First-principles data

monoclinic HfO2 in P21/c, C on O's site next to La on Hf's site, charge +2, spin 1/2, on the O site with 3 Hf at a mean 2.08 Å, about C1 symmetry, nucleus: La with 7 O at 2.23 to 2.90 Å, part of the defect, 3.22 Å from the atom with the most spin by HSE06 → Voronoi atomic spin population ρ 0.012 electrons, N_p↑ − N_p↓ in the atom's PAW sphere 0.002 electrons, integrated d spin density inside the atomic PAW sphere 0.004 electrons, atomic f spin population ρ_f (PAW sphere) 0.001 electrons
4H-SiC in #186, C_Si-Mg_Si pair, 4H polytype, charge -1, spin 1/2, on the quasi-cubic site of Si and the quasi-cubic site of Si, about C1 symmetry, nucleus: C with 1 C at 1.57 Å, 2 Si at 1.92 to 1.93 Å and 1 Mg at 2.26 Å, with the most spin by r2SCAN on HSE06 geometries → Voronoi atomic spin population ρ 0.596 electrons